tetragonal Pt<sub>6</sub>CuSb (P4/mmm), P4/mmm configuration, 33% heteroatomic pairs by HSEsol => mean density of states in a window of roughly ±0.4 eV centred on E<sub>F</sub> 0.524 states/eV per atom